Computed values

Crystal  Space group  System  Functional  Result
4H-SiC  P6_3mc, No. 186  O at an interstitial site adjacent to antisite Si on the C sublattice (O_i–Si_C), 4H polytype, charge +2, C1 symmetry, atom: the defect's O, with 3 Si as neighbours  r2SCAN  highest local vibrational mode (LVM) frequency with only this atom allowed to move 747 cm⁻¹; second-highest vibrational wavenumber from the single-atom partial Hessian (all other atoms frozen) 608 cm⁻¹; Einstein-oscillator wavenumber ν̃_E for one atom vibrating along its axis of smallest force constant in an otherwise rigid lattice 327 cm⁻¹
beta-Si3N4  P63/m  interstitial Si, charge +1, S6 symmetry, atom: the defect's Si, with 6 N and 6 Si as neighbours  PBEsol at r²SCAN's lattice  highest local vibrational mode (LVM) frequency with only this atom allowed to move 219 cm⁻¹
baddeleyite-type HfO2  -  H at an interstitial site adjacent to an O-site vacancy (H_i–V_O), charge -1, at a 4-fold site of O, C1 symmetry, atom: the defect's H, with 3 Hf and 3 O as neighbours  r2SCAN  highest local vibrational mode (LVM) frequency with only this atom allowed to move 1477 cm⁻¹; second-highest vibrational wavenumber from the single-atom partial Hessian (all other atoms frozen) 1112 cm⁻¹; Einstein-oscillator wavenumber ν̃_E for one atom vibrating along its axis of smallest force constant in an otherwise rigid lattice 764 cm⁻¹